compound  symmetry  theory  result
NaPdF3  P-1  hybrid DFT (HSE06)  theoretical least direct gap 2.68 eV; density 4.30 g/cm³; energy above competing phases -6 meV/atom
MnPtAsO₆  P3̄1c  hybrid DFT (HSE06)  theoretical least direct gap 1.61 eV; theoretical band gap with spin-orbit coupling 1.62 eV
InTa₃O₉  P2₁/m  hybrid DFT (HSE06)  theoretical least direct gap 4.60 eV
BaLu2O4  Pnma  r²SCAN0  theoretical least direct gap 5.78 eV; density 8.88 g/cm³; energy above competing phases -5 meV/atom
BaGeSi3O9  P-6c2  hybrid DFT (HSE06)  theoretical least direct gap 6.22 eV; theoretical band gap with spin-orbit coupling 6.00 eV
SnH₆S₂Cl₆  P2₁3  hybrid DFT (HSE06)  theoretical least direct gap 3.87 eV
SiPN₃  Cc  DFT (r2SCAN)  theoretical least direct gap 4.97 eV
Y₂SiCl₂  R3̄m  hybrid DFT (HSE06)  theoretical least direct gap 0.89 eV